With r2SCAN+rVV10, we obtain for the reaction O-H* + MoF6 → O-MoF5* + HF (with that O pulled off the surface) on (1̄11) facet of monoclinic HfO₂ bearing 2.3 terminal and 2.3 bridging hydroxyl (OH) groups per square nanometer (1.31 nm² periodic slab model) (remark: not checked against measurements; the gaseous product is hardly bound there) a reaction energy to the adsorbed products, relative to the separated reactants of -2.29 eV.